DFT results

reaction SiHF$_3$* → SiHF$_2$* + F* on Ru/Si-terminated CsCl-type RuSi(110) by optB88-vdW//rev-vdW-DF2 (remark: not checked against measurements; a pose with a barely broken bond is lower) => reaction energy for separately adsorbed reactants and products -0.49 eV